Compound; Space group; System; Method; Remark; Result
IrO2 (iridium oxide); P4_2/mnm; C interstitial defect, ground-state configuration, C kicks out O and occupies its site, 1 O neighbours, host O off lattice sites, μ_C from diamond; r²SCAN; not checked against measurements; energy of solution ΔE_sol (ZPE not included) 3.93 eV
Al1 Os1; Pm-3m; Zr atom occupying an Al lattice site, chemical potentials bounded by the elemental phases or spontaneous vacancy formation, competing compounds not considered; RPBE on r²SCAN geometries; not checked against measurements; "solution energy of Zr under Os-rich conditions, relative to bulk Zr -0.85 eV; solution energy of Zr under Al-rich conditions, relative to bulk Zr -0.12 eV"
Na2Si2O5 (amorphous); -; one triplet O2 molecule, most favorable site in one cell, center to nearest glass atom 2.37 Å before insertion, shortest contact after insertion 2.58 Å for O–Na; r²SCAN+rVV10; "not checked against measurements; a learned potential made the glass; bonds of the glass change; the search can miss sites where the gas takes an electron or reacts"; "E_sol (vs. free gas, < 0 if bound) -0.13 eV; ZPE correction to the solution energy 0.03 eV"
N3 Nb4; I4/mmm; F trapped at a vacancy of N, lowest-energy V_N site, F neighbors: 6 Nb, incl. E_f(V_N), μ_F from F2(g), μ_N from pure N; RPBE on rescaled r²SCAN geometries; not checked against measurements; "energy of solution ΔE_sol (ZPE not included) 0.25 eV; ΔE_sol (with r2SCAN ZPE correction) 0.27 eV"
Ag (silver); Fm-3m; N trapped at a vacancy, N adjacent to 5 Ag, relative to the vacancy-free host and N2 gas; PBEsol on rescaled r²SCAN geometries; "not checked against measurements; a site further from the vacancy may bind it more"; "energy of solution ΔE_sol (ZPE not included) 3.73 eV; ΔE_sol (with r2SCAN ZPE correction) 3.71 eV"
one excess Pb atom in hydrogenated a-SiN at 20 at.% H; -; q = +3, midgap Fermi level, mean over the most stable site in each supercell; DD-PBE0 on r²SCAN geometries; "not checked against measurements; the glass is a bond-switching model; charge or spin leaves the guest in some cells; the guest binds to a flaw of the glass in some cells; this method may prefer other sites"; solution energy relative to a free Pb atom 1.91 eV
Ni2Si (dinickel silicide); Pnma; Li interstitial defect; r²SCAN; not checked against measurements; Li defect formation energy (reference: elemental bulk Li) 2.77 eV
TaN (tantalum nitride); P-62m; Hf atom occupying a Ta lattice site, lowest-energy inequivalent site; RPBE on r²SCAN geometries; "not checked against measurements; may not be converged with the cell's size"; Hf impurity formation energy, referenced to bulk Hf and bulk Ta -1.36 eV
nickel interstitial in amorphous La2Si2O7; -; q = -1, midgap Fermi level, mean over the most stable site in each supercell; DD-PBE0 on r²SCAN geometries; "not checked against measurements; a learned potential made the glass"; solution energy relative to a free Ni atom 0.14 eV
Pt (platinum); Fm-3m; Ar interstitial defect, ground-state configuration, Ar kicks out Pt and occupies its site, 13 Pt neighbours, host Pt off lattice sites, μ_Ar from Ar(g); r²SCAN+rVV10 on rescaled r²SCAN geometries; "not checked against measurements; run without spin, though r2SCAN would give the crystal moments; the small cell strains the interstitial, raising its energy"; "energy of solution ΔE_sol (ZPE not included) 10.71 eV; ΔE_sol (with r2SCAN ZPE correction) 10.76 eV"
rhodium interstitial in amorphous AlN; -; q = 0, average of the lowest-energy sites of the cells; PBEsol on r²SCAN geometries; "not checked against measurements; a learned potential made the glass"; "formation energy in the Rh-rich limit (bulk Rh reference) 1.67 eV; solution energy relative to a free Rh atom -5.00 eV"
TiSi; Pnma; Nb on Ti's site, rich limits set by the pure elements or spontaneous vacancies, ignoring other compounds; r²SCAN; not checked against measurements; "solution energy of Nb under Ti-rich conditions, relative to bulk Nb 0.25 eV; solution energy of Nb under Si-rich conditions, relative to bulk Nb -1.36 eV"
CuAl2 (copper dialuminide); I4/mcm; Nb atom occupying a Cu lattice site, chemical potentials bounded by the elemental phases or spontaneous vacancy formation, competing compounds not considered; r²SCAN; not checked against measurements; "solution energy of Nb under Cu-rich conditions, relative to bulk Nb 1.87 eV; solution energy of Nb under Al-rich conditions, relative to bulk Nb 1.39 eV"
Al3 Ru2; I4/mmm; Cu atom occupying an Al lattice site, lowest-energy inequivalent site; r²SCAN; not checked against measurements; Cu impurity formation energy, referenced to bulk Cu and bulk Al 1.84 eV
nickel interstitial in amorphous SnO2; -; q = +3, midgap Fermi level, mean over the most stable site in each supercell; HSE06 on r²SCAN geometries; "not checked against measurements; a learned potential made the glass"; solution energy relative to a free Ni atom -7.68 eV
IrAl; Pm-3m; Nb on Al's site; r²SCAN; "not checked against measurements; the ideal crystal is unstable in this method; may not be converged with the cell's size"; Nb impurity formation energy, referenced to bulk Nb and bulk Al 2.39 eV